Formula  Method  Remark  Result
Ga impurity occupying Si site 1 in the amorphous Ti<sub>0.50</sub>Si<sub>0.50</sub> contact film on Si (sample 6, neighbouring atoms: 2 Ti and 4 Si)  DFT (r2SCAN)  -  volume increase due to the dopant 3.24 Å3; E<sub>res</sub> after dopant removal 0.00052 eV; size of the volume change retained after the dopant is taken out 0.061 Å3
tin dopant occupying germanium site 3 in atomic plane 1, surrounded by 3 Ti, 1 Ge and 2 Si atoms, in sample 3 of the interface between Si<sub>0.5</sub>Ge<sub>0.5</sub> and amorphous Ti<sub>0.62</sub>(Si,Ge)0.38  HSE06 (VASP, unrelaxed)  -  segregation energy relative to the bulk -0.0882 eV; electron SBH shift 0.00263 eV
Se substituting for Si in the amorphous Ti<sub>0.50</sub>(Si,Ge)0.50 contact film on Si<sub>0.5</sub>Ge<sub>0.5</sub> (site 6 with 2 Ti, 2 Ge and 1 Si neighbors, wide sample 6)  r2SCAN (VASP, relaxed)  -  segregation energy relative to the bulk -2.84 eV; electron SBH shift -0.019 eV; volume increase due to the dopant -1.79 Å3
atomic oxygen on the V monolayer supported on Ru(0001)  HSE06 (VASP)  -  E<sub>ad</sub> of O at 1/4 ML coverage -6.88 eV
Mo Σ3(110) twist GB containing a monovacancy on the small-volume site  r2SCAN (CP2K, on a learned potential's structure)  -  specific grain boundary resistance 1.068 fΩ m²
oxygen on a monolayer of Mo on W(110), after 30 L of O2 at 400 K  kinetic Monte Carlo on PET-MAD (a learned potential)  -  oxygen coverage 0.75 ML
+3% strained Pb/Pb/Y(0001) slab with adsorbed O atoms  the mean of r2SCAN and BEEF-vdW  the structure didn't stay intact  E<sub>ad</sub> of O at 1/4 ML coverage -1.58 eV; adsorption energy of oxygen on increasing the coverage from 1/4 to 1/2 ML -1.58 eV; differential O chemisorption energy (1/2 → 1 ML) -1.22 eV; work function shift at 1/4 ML coverage 0.29 eV; energy of interchanging the first and second layers of the O-covered surface 0.00 eV per atom
C for Si in plane 4 (site 2, with 2 Ge and 2 Si as neighbours) at a contact of amorphous Ti0.62(Si,Ge)0.38 on Si0.5Ge0.5, sample 1  DFT (r2SCAN)  -  volume increase due to the dopant -14.6 Å3; E<sub>res</sub> after dopant removal 0.00051 eV; size of the volume change retained after the dopant is taken out 0.086 Å3
Sn-doped a-Ti<sub>0.50</sub>Si<sub>0.50</sub>/Si contact sample 23 (dopant on Si site 3, layer 1, coordination: 3 Ti + 3 Si)  r2SCAN (VASP, relaxed)  -  segregation energy relative to the bulk -0.607 eV; electron SBH shift -0.0159 eV; volume increase due to the dopant 3.10 Å3
oxidative addition of the H<sub>3</sub>Si–SnH<sub>3</sub> bond to Al(SH)  OrbMol (a learned potential, on PBE0 structures)  -  barrier to insertion 83.42 kJ/mol; overall reaction energy -38.32 kJ/mol; singlet-to-triplet excitation energy of the inserting species 131.48 kJ/mol
O on Ir(111) under +0.8% strain  r2SCAN (VASP)  -  E<sub>ad</sub> of O at 1/4 ML coverage -1.62 eV; adsorption energy of oxygen on increasing the coverage from 1/4 to 1/2 ML -1.43 eV; differential O chemisorption energy (1/2 → 1 ML) -0.542 eV; work function shift at 1/4 ML coverage 0.45 eV; perpendicular O vibrational frequency at 1/4 ML 473 cm⁻¹
elementary silicon diffusion step along the O–Si⁴⁺–O linkage in model A of the Si(111)–SiO<sub>2</sub> boundary with +5.0% applied strain (around site 4, Si–O–Si = 124° and 127°)  PET-MAD (a learned potential)  -  formation energy (reference: atom in c-Si) 3.30 eV; hopping barrier 1.24 eV
Al for Si in plane 4 (site 1, with 4 Si as neighbours) at a contact of amorphous Ti0.50Si0.50 on Si, sample 14  PET-MAD (a learned potential, unrelaxed)  -  segregation energy relative to the bulk -0.168 eV
indium dopant replacing silicon at site 1 of atomic plane 2 (coordinated by 4 Si) at the interface between silicon and amorphous Ti<sub>0.33</sub>Si<sub>0.67</sub>, sample 2  DFT (r2SCAN)  -  volume increase due to the dopant 9.03 Å3; E<sub>res</sub> after dopant removal 0.00024 eV; size of the volume change retained after the dopant is taken out 0.40 Å3
adsorbed oxygen on a single-layer Mg skin on Au(111) (slab strained by +2%)  PET-MAD (a learned potential)  -  E<sub>ad</sub> of O at 1/4 ML coverage -5.20 eV; adsorption energy of oxygen on increasing the coverage from 1/4 to 1/2 ML -5.20 eV; differential O chemisorption energy (1/2 → 1 ML) -4.10 eV; perpendicular O vibrational frequency at 1/4 ML 365 cm⁻¹
oxygen on Ni(111) at +4.85% strain  PET-MAD (a learned potential)  -  E<sub>ad</sub> of O at 1/4 ML coverage -3.79 eV; adsorption energy of oxygen on increasing the coverage from 1/4 to 1/2 ML -3.07 eV; differential O chemisorption energy (1/2 → 1 ML) -1.56 eV; perpendicular O vibrational frequency at 1/4 ML 485 cm⁻¹
O on Rh–Ir–Rh(111) under -2% strain  the mean of r2SCAN and BEEF-vdW  -  E<sub>ad</sub> of O at 1/4 ML coverage -1.94 eV; perpendicular O vibrational frequency at 1/4 ML 499 cm⁻¹; energy of interchanging the first and second layers of the O-covered surface 0.21 eV per atom
hop of one beryllium atom along the Si¹⁺–O–Si⁴⁺ linkage at the interface of (110)-oriented silicon with SiO<sub>2</sub> (model C, crossing path 10, Si–O–Si angle of 135°)  PET-MAD (a learned potential)  -  formation energy (reference: atom in c-Si) -0.188 eV; hopping barrier 1.31 eV
O on Al–Re–Al(111) under +7% strain  PET-MAD (a learned potential)  -  E<sub>ad</sub> of O at 1/4 ML coverage -5.43 eV; adsorption energy of oxygen on increasing the coverage from 1/4 to 1/2 ML -5.68 eV; differential O chemisorption energy (1/2 → 1 ML) -6.13 eV; perpendicular O vibrational frequency at 1/4 ML 310 cm⁻¹
As migration along Si²⁺-O-Si³⁺ at a rough Si(001)/SiO<sub>2</sub> interface under +6.0% strain (across site 30, Si-O-Si angle 171°)  PET-MAD (a learned potential)  -  reaction energy of the hop 0.186 eV; hopping barrier 1.58 eV
oxidative addition of the H<sub>3</sub>Si–NH<sub>2</sub> bond to AlCl  OrbMol (a learned potential, on PBE0 structures)  -  E<sub>bind</sub> of the complex 36.41 kJ/mol; barrier to insertion 71.50 kJ/mol; overall reaction energy -109.10 kJ/mol
O on Ru–Rh–Ru(0001) under +1% strain  r2SCAN (our DFT code)  -  E<sub>ad</sub> of O at 1/4 ML coverage -3.25 eV; adsorption energy of oxygen on increasing the coverage from 1/4 to 1/2 ML -2.71 eV; differential O chemisorption energy (1/2 → 1 ML) -2.21 eV; work function shift at 1/4 ML coverage 0.24 eV; perpendicular O vibrational frequency at 1/4 ML 498 cm⁻¹
Mo Σ11(332) GB (configuration 2) with interstitial S at site 1  r2SCAN (our DFT code, on a learned potential's structure, coarse mesh)  -  grain boundary segregation energy per defect -3.51 eV; grain boundary energy 1.38 J/m^2
oxygen chemisorbed on a one-atom-thick zinc overlayer on osmium on the (0001) face of rhenium at +4.3 percent strain  PET-MAD (a learned potential)  -  E<sub>ad</sub> of O at 1/4 ML coverage -3.72 eV; adsorption energy of oxygen on increasing the coverage from 1/4 to 1/2 ML -3.48 eV; differential O chemisorption energy (1/2 → 1 ML) -1.59 eV; perpendicular O vibrational frequency at 1/4 ML 344 cm⁻¹
C migration along O-Si⁴⁺-O in a-SiO<sub>2</sub> (model B, around site 140, Si-O-Si angles 164° and 145°)  r2SCAN (CP2K, relaxed)  -  reaction energy of the hop 0.0656 eV; hopping barrier 0.69 eV
antimony dopant replacing silicon at site 1 of atomic plane 3 (coordinated by 4 Si) at the interface between silicon and amorphous Ti<sub>0.62</sub>Si<sub>0.38</sub>, sample 2  r2SCAN (VASP, relaxed)  -  segregation energy relative to the bulk -0.443 eV; electron SBH shift -0.420 eV; volume increase due to the dopant 6.31 Å3
Σ9(221) copper bicrystal with oxygen impurities occupying the boundary's interstitial positions 1 and 2 as well as its compressed substitutional position  DFT (r2SCAN)  -  grain boundary segregation energy per defect -0.838 eV; grain boundary energy -1.24 J/m^2; volume expansion per unit boundary area 1.56 Å
surface oxygen on a monolayer Rh film on Pt(111) after 3 × 10⁻⁶ Torr·s of O<sub>2</sub> at 350 K  the mean of r2SCAN and BEEF-vdW  -  incremental adsorption energy per atom for the last O atoms -1.99 eV; average adsorption energy per O atom -2.44 eV
Xe hopping along O-Si⁴⁺-O in amorphous SiO2, model A (around 60: Si-O-Si 133° and 140°)  HSE06 (VASP, on a learned potential's structure)  -  formation energy (reference: atom in c-Si) -7.09 eV; reaction energy of the hop 0.810 eV
(11-24) grain boundary in Ru with a vacancy at the tight site  r2SCAN (our DFT code, on a learned potential's structure, coarse mesh)  -  grain boundary segregation energy per defect -2.19 eV; grain boundary energy 2.36 J/m^2
Ga for Si in plane 3 (site 4, with 4 Si as neighbours) at a contact of amorphous Co0.50Si0.50 on Si, sample 3  r2SCAN (VASP, unrelaxed)  -  segregation energy relative to the bulk -0.306 eV; electron SBH shift 0.534 eV
O on Cu–Pd–Cu(111) under +5.5% strain  PET-MAD (a learned potential)  -  E<sub>ad</sub> of O at 1/4 ML coverage -2.90 eV; adsorption energy of oxygen on increasing the coverage from 1/4 to 1/2 ML -1.85 eV; differential O chemisorption energy (1/2 → 1 ML) -0.194 eV; perpendicular O vibrational frequency at 1/4 ML 411 cm⁻¹